Calculations on SOCl⁺ formation from gas-phase SOCl<sub>2</sub> (e⁻ + SOCl<sub>2</sub> → SOCl⁺ + Cl + 2e⁻) with r2SCAN-D4//ωB97X-D3(BJ) (remark: not checked against measurements) yield a 0 K thermochemical threshold energy of 11.85 eV.